Calculated properties

r2SCAN+rVV10 run on Ir(111)-(2×2) with 0.25 ML of O in fcc sites, surface O atom (bonded to Ir, and to Nb of the adsorbate; 0.7 Å above the adsorbate-free surface's top heavy atom) beside intact adsorbed NbCl5, adsorbed at an areal density of 0.98/nm² (remark: partly dissociated, with a bond stretched by over 18%; at best metastable, as a reacted form is lower; a bond of the surface opens) finished: bond length O-Ir = 1.97 Å, bond length O-Nb (to the adsorbate) = 1.80 Å